First-principles data

With r²SCAN, we obtain for WRuN (P2/m) a mean Ru-site bond distance (CN = 3) of 2.216 Å.